- molybdic oxide-II [P21/m, monoclinic], ε_biax = -1.5% in the (001) plane, all other strains zero: HSE06 hybrid DFT computed band gap 3.0 eV; vs experiment: unstrained MoO3 (Pnma): optical gap 3.1 eV (commercial sample, approximate, optical absorption edge)
- VSeS [R-3m, rhombohedral]: MS-B86bl density of states within about 0.4 eV of the Fermi level 0.520 states/eV per atom, spin polarisation near the Fermi level 37.67 %, largest spin moment on one atom 1.065 μB
- PbSrSc4O8 [P-31m]: HSE06 hybrid DFT volume 17 Å³/atom
- ZrTe2 [R-3m]: HSEsol computed band gap 0.0 eV
- FeCr2N [P63/mmc, hexagonal]: TM volume 10 Å³/atom
- Ni3MnFe [Cmcm, orthorhombic], under an applied pressure of 5 GPa: DFT (PBEsol) (remark: doubtful: it relaxed to a cell whose proportions differ from the given one's by over 8%) volume 10 Å³/atom
- Fe3UB2 [P6/mmm, hexagonal], under biaxial strain of +3% in the (0001) plane: DFT (PBEsol) lowest optical phonon at the zone centre (negative if imaginary) 81.80 cm⁻¹
- Sn3Pd3Cu4Ag2 [P3m1, trigonal]: PET-OMat-S (machine-learned potential) (remark: without LO-TO splitting) top optical phonon 175 cm-1
- CdCu2SiSe2Te2 [Fmm2, orthorhombic]: WC (remark: doubtful: it includes the strain energy of another functional's geometry) energy of formation -0.2 eV/atom
- Hf2K2O5 [C2/m, monoclinic]: MACE-MPA-0 (machine-learned potential) (remark: without LO-TO splitting) top optical phonon 753 cm-1
- NiPt2Ti3Si3 [Cm, monoclinic]: r2SCAN meta-GGA volume 16 Å³/atom
- HgBe2SeTe2 [C222]: DFT (PBEsol) volume 22 Å³/atom
- CH4N2Se [P4/nmm, tetragonal], under an applied pressure of 1 GPa: GLLB-SC hole mass (harmonic mean over directions) 1.856 m_e
- Zn2AuLaSi [Imm2, orthorhombic], -1.2% strain applied along the [100] axis: r2SCAN meta-GGA density of states within about 0.2 eV of the Fermi level 0.334 states/eV per atom, energy relative to the unstrained cell 0.975 meV/atom, uniaxial stress, positive in tension -1.223 GPa
- C2N2Te2 [P212121]: r²SCAN+D3(BJ) computed smallest direct gap 2.340 eV
- C8H6F3NO [P-1, triclinic], under an applied pressure of 4.5 GPa: r²SCAN+D3(BJ) (remark: doubtful: two programs disagree under rVV10) longest distance from F to its first shell of neighbours 1.355 Å